compound & symmetry & case & method & near-Fermi-level density of states (DOS, window half-width ≈ 0.2 eV) [states/eV per atom] \\
\hline
BaMg2Au & R3m & (11-20) surface, 4.8 Å film & HSE06 & 0.552 \\